First-principles data

## IrKS2 (P-3m1, no. 164), (11-20) face, 3.7 Å film
r2SCAN meta-GGA results
IP: 3.28 eV

## Hf2PtS4Se2 (P3m1, no. 156)
r2SCAN+D3(BJ) results
formation energy per atom: -1.36 eV per atom

## Hf5S5Se3Te2 (Cm), sheet, 1 layer
HSE06+D3 results
calculated lowest direct bandgap: 0.831 eV

## BaAuSn (P63/mmc), (11-20) surface, 4.7 Å film
DFT (PBEsol) results
density of electronic states g(E) within roughly 0.2 eV on either side of the Fermi level: 0.984 states/eV per atom

## TiMo2 (P-3m1), (10-10) surface, 7.6 Å film
r2SCAN+rVV10+SOC results
density of electronic states g(E) within roughly 0.2 eV on either side of the Fermi level: 0.902 states/eV per atom

## Y5RhPd4 (P4/mmm)
r2SCAN meta-GGA results
formation energy per atom: -0.91 eV per atom

## ordered Hf0.875Ti0.125C (P4/mmm, no. 123), B dopant on a C site (site 1 of 4), 1 in 16
HSE06 hybrid DFT results
density of electronic states g(E) within roughly 0.4 eV on either side of the Fermi level: 0.128 states/eV per atom

## CoInIrSc (F-43m, no. 216)
r2SCAN+rVV10 results
formation energy per atom: -0.47 eV per atom

## Hf4Rh3Ru (I4/mmm, no. 139), (100) face, 4.5 Å film
HISS results
calculated energy band gap: 0.00 eV

## cubic O3SrTi (Pm-3m, no. 221), neutral interstitial Li atom, 40-atom cell, from the pure elements
SevenNet-0+D3(BJ) (machine-learned potential) results
remark: doubtful: the cell's symmetry or starting geometry may have kept it from a lower structure
E_form: 0.66 eV

## CdS3Zn2 (R3m, no. 160)
r2SCAN meta-GGA results
lattice parameter along the a axis: 3.908 angstrom
lattice parameter c: 29.14 angstrom

## ordered Mg0.5Cd0.5S (Pna2_1, no. 33), (100) face, 3.5 Å film
MS-PBEl results
IP: 6.13 eV

## Co3Cu (P4/mmm)
MEAM (force field) results
G_H: 78.52 GPa
Young's modulus E in the Hill approximation: 206.5 GPa
single-crystal elastic constant C11: 304.8 GPa
single-crystal elastic constant C12: 104.9 GPa
single-crystal elastic constant C13: 147.2 GPa
single-crystal elastic constant C33: 264.9 GPa

## Ca6SeTe5 (C2/m, no. 12), (010) face, 13.2 Å film
DFT (PBEsol) results
IP: 4.41 eV

## Sc5GaN6 (P4/mmm), Si substituting for N (site 3 of 4), 16.7% Si
WC results
calculated energy gap between occupied and unoccupied states: 0.000 eV

## Al6Cu3Sr2 (P31m, no. 157), neutral interstitial N atom, 33-atom cell
BEEF-vdW results
density of electronic states g(E) within roughly 0.4 eV on either side of the Fermi level: 0.428 states/eV per atom

## hcp Ag (P6_3/mmc, no. 194), Sn on a lattice site, 1 in 36
DFT (PBEsol) results
remark: doubtful
ΔE_sub: -0.56 eV

## BiFSrZn (P4/nmm, no. 129), Si dopant on a Bi site, 1 in 8
r2SCAN+D3(BJ)-ATM+SOC results
ΔE_sub: 0.16 eV

## Al2S3 (C2/m, no. 12), (100) face, 14.9 Å film
HSE06 hybrid DFT results
IP: 6.87 eV

## HfRh4Zn2Al (P4/mmm), Pt substituting for Rh, 1 in 16
r2SCAN meta-GGA results
lattice parameter along the a axis: 4.291 angstrom
lattice parameter c: 6.169 angstrom
⟨d_NN⟩ (dopant site, 14-fold coordination): 2.832 angstrom
volume change per atom: 0.377 %

## Au3CuMg2 (Cmmm, no. 65), (010) face, 6.7 Å film
r2SCAN meta-GGA results
density of electronic states g(E) within roughly 0.2 eV on either side of the Fermi level: 0.369 states/eV per atom

## YInSnBr6 (P312), neutral Sn interstitial, 27-atom cell, from the pure elements
r2SCAN meta-GGA results
E_form: 1.54 eV

## Ge4Pd3RhY2 (C222, no. 21)
r2SCAN-L results
density of electronic states g(E) within roughly 0.4 eV on either side of the Fermi level: 0.508 states/eV per atom

## VBr2 (P-3m1), neutral He interstitial, 27-atom cell
HSE06+D3(BJ) results
remark: not the ground state
calculated largest gap near E_F: 3.812 eV
calculated energy gap between occupied and unoccupied states: 3.812 eV
total spin moment per cell: 27 μB
maximum spin magnetic moment on a single atom: 2.736 μB